DFT results

- ordered In0.75Ga0.25P in R-3m, No. 166, at 1.5 GPa: r2SCAN (remark: doubtful) N(E) within ~0.2 eV of E_F 0.454 states/eV per atom
- Y2AlCo3 in R-3m, No. 166: PBEsol+DMFT largest lasting magnetic moment of any d shell in the paramagnetic regime 0.234 Bohr magnetons, largest instantaneous d-shell magnetic moment 1.437 Bohr magnetons, quasi-particle mass in units of the bare band mass 1.423
- IrTl2AsO8 in Cmmm, No. 65: PBEsol N(E) within ~0.4 eV of E_F 0.275 states/eV per atom, spin polarization around the Fermi energy 25.99 %, highest spin moment of any atom 0.669 Bohr magnetons
- UNiP2 in P4/nmm: PET-OMat-S (machine-learned potential) bulk modulus B 135 GPa
- B2PN in Amm2, No. 38: mTASK hole effective mass m_h* harmonically averaged over directions 0.601 m₀, median energy of optical excitations 5.642 eV
- C4H12F4O2Se2Sn2 in P-1, No. 2, at 1 GPa: PET-OMat-S+D3(BJ) (machine-learned potential) average volume per atom 11.2 Å³ per atom
- HfNb3Co8Al4 in Pm-3m, No. 221: HSE06 N(E) within ~0.4 eV of E_F 0.321 states/eV per atom, spin polarization around the Fermi energy 30.30 %, highest spin moment of any atom 1.273 Bohr magnetons
- Ta4VPd in Amm2, No. 38, +2% uniaxial strain along [100]: r2SCAN average volume per atom 16.8 Å³ per atom